Simulation summary

Formula; Symmetry; System; Method; Remark; Result
Al2SeS; P63mc; -; hybrid DFT (HSE06); -; computed band gap 1.93 eV
IrCo2Ni; Pmmm; -; DFT (PBE); not the ground state; longest distance from Ni to its first shell of neighbours 2.584 Å
iron niobium telluride FeNbTe4; Pm; (001) biaxial strain, ε = +3%; RPBE; -; density of states within about 0.4 eV of the Fermi level 0.742 states/eV per atom
NbTi3O8; C2/m; -; rev-vdW-DF2; doubtful; density of states within about 0.4 eV of the Fermi level 0.362 states/eV per atom